Computed values

Q: What does MACE-MPA-0 (machine-learned potential) give for v$_\text{S}^{×}$ in MgCdSTe in #24 (32-atom cell, from the pure elements)?
A: The formation enthalpy is 3.01 eV.

Q: What does DFT-r2SCAN give for Ba$_2$CuBiO$_6$ in #139?
A: The lattice constant a is 5.698 angstrom and the c lattice constant is 8.742 angstrom.

Task: estimate the DFT-r2SCAN result for NaAgF$_2$ in #166 (remark: without LO-TO splitting).
Answer: top zone-centre optical mode 471 cm^-1

Task: estimate the DFT-HSE06 result for Ge$_\text{Zr}^{×}$ (site 1 of 2) in Zr$_2$TiGeO$_8$ in #35 (24-atom cell, from the pure elements).
Answer: formation enthalpy 6.18 eV

Task: estimate the PBEsol+DMFT result for Cs$_2$MnSnTe$_4$ (001) in #70 (12.7 Å film).
Answer: calculated energy band gap 1.28 eV

Q: What does vdW-DF3-opt1 give for Zr$_2$CoNi (010) in #11 (8.0 Å film)?
A: The near-Fermi-level density of states (DOS, window half-width ≈ 0.2 eV) is 0.874 states/eV per atom.

Task: estimate the DFT-r2SCAN result for HfTa$_3$C$_2$As$_2$ in #156.
Answer: lattice constant a 3.348 angstrom, c lattice constant 11.96 angstrom, mass density 12.80 g cm⁻³, average nearest-neighbor distance ⟨d$_{NN}$⟩ 2.343 angstrom and shortest interatomic distance 2.229 angstrom

Task: estimate the DFT (LDA) result for In$_\text{Ga}$ in chalcopyrite silver gallium telluride (1 in 8).
Answer: substitution energy 0.05 eV

Q: What does SOGGA give for Hf$_3$TiAs$_4$ (11-20) in #156 (7.4 Å film)?
A: The near-Fermi-level density of states (DOS, window half-width ≈ 0.2 eV) is 0.622 states/eV per atom.

Q: What does r2SCAN+D3(BJ) give for a sheet of vanadium diselenide in #64 (4 layers)?
A: The ionisation energy is 5.56 eV.

Q: What does MACE-MPA-0 (machine-learned potential) give for TiTa5W6 in Immm?
A: The lowest q = 0 optical phonon frequency ν$_{opt}$ (minus sign if imaginary) is 109.7 cm^-1.

Q: What does rVV10 give for v$_\text{Te}^{×}$ (next to 3 Mo) in SnMoTe$_4$ in #187 (24-atom cell, from the pure elements)?
A: The formation enthalpy is 2.94 eV.